Computed values

HSE06 + a hydrogenic model with r2SCAN's band mass run on ordered inverse spinel dizinc stannate (P4122), Sb substitutional on Zn, 4c site, 4-fold coordinated by oxygen, average site–O distance 1.99 Å (remark: the host's gap may be too narrow) finished: (+/0) CTL above the VBM = 3.30 eV, (+/0) CTL below the CBM = 0.03 eV
LAK on r2SCAN geometries run on amorphous InGaZnO_x (In/Ga/Zn molar ratio 1/1/2), In atom (bonded to 4 O and 1 H; to 5 O without the defect; 2.05 Å from the defect) at an O vacancy holding two H (charge +2; as one H on metal and a hydroxyl; the missing O was bonded to 3 In and 1 Zn; nearest metals Zn at 1.9 Å, In at 2.0 Å, In at 2.3 Å, In at 2.9 Å and Zn at 3.7 Å) (remark: such values missed their lab check, which had only other elements; a learned potential made the glass) finished: C_Q(¹¹⁵In) = 224 MHz
PBEsol on HSE06 geometries run on β-Ga2O3 (C2/m), Al on Ga's site next to interstitial O, charge +1, spin 1/2, on the Ga site with 6 O at a mean 2.00 Å, about C1 symmetry finished: net spin magnetization summed over all Al sites = 0.00 electrons, net spin magnetization summed over all Ga sites = 0.00 electrons, net spin magnetization summed over all O sites = 1.00 electrons
HSE06 run on oxygen vacancy with 2 incorporated hydrogen atoms near the interface of amorphous Al2O3 on amorphous InGaZnO4, 1.4 Å into the a-Al2O3 from interface 2 (remark: one site in one model; not checked against measurements) finished: −ΔE for the capture of 2 free H atoms, with q = 0 before and after capture = 4.85 eV
PBEsol run on anatase TiO2 supercell of 8 formula units with 1 Ti replaced by Mg and 1 O vacancy, T = 0 K, single domain, strain fixed at the zero-stress geometry, most favorable configuration found, SG Cm, ideal anatase cell axes, a ≤ b (remark: the same calculation in r2SCAN+rVV10 missed its lab check; the anatase cell is probably only metastable; the cell is polar, so this may be a frozen ferroelectric's response) finished: mean static relative permittivity = 37.5, static dielectric constant ε_0 in the a direction = 44.4, static dielectric tensor component ε_bb = 46.4, static permittivity ε_c = 21.7
ωB97M-V//PBE0-D3(BJ) run on gas-phase reaction [Al(NH2)3]2 → 2 Al(NH2)3 (remark: not checked against measurements; a structure keeps a stray imaginary mode) finished: enthalpy of dissociation at 298 K = 210.9 kJ mol⁻¹, Gibbs free energy of reaction at 298 K and 1 bar = 158 kJ mol⁻¹, Gibbs free energy of reaction at 500 K and 1 bar = 121 kJ mol⁻¹, Gibbs free energy of reaction at 700 K and 1 bar = 85 kJ mol⁻¹
PBEsol run on clean RuO2(110) surface with an adsorbed Rh_5 cluster, lowest-energy isomer identified, without surface reaction (remark: the same calculation in r2SCAN+rVV10 missed its lab check; includes a change of the slab's own moment; the slab's magnetism may be an artefact) finished: binding energy per atom relative to isolated adatoms (positive = bound) = 1.24 eV, E_(N−1) + E_1 − E_N (adsorbed clusters and isolated adatom) = 1.74 eV
transition-state theory on RPBE//r2SCAN+rVV10 run on α-quartz SiO2(0001) with 9.7 OH per nm², all in geminal Si(OH)2 pairs, etch step (*O)2SiF(OH) + H2O(g) → (*O)SiF(OH)2 + *OH (H2O breaking the Si-O back bond), simulation cell with a 1.44 nm² cross-section parallel to the surface (remark: r2SCAN+rVV10 missed its lab check on barriers; a higher saddle may lie on the way) finished: lg(r/s⁻¹) per free surface site at 25 °C, starting from the gas at a pressure of 1 Torr = -25.4, lg(r/s⁻¹) per free surface site at 250 °C, starting from the gas at a pressure of 1 Torr = -13.7, lg(r/s⁻¹) per free surface site at 600 °C, starting from the gas at a pressure of 1 Torr = -7.4, log10 of the kinetic constant in s⁻¹ for the adsorbed molecule passing over the barrier at 25 °C = -17.7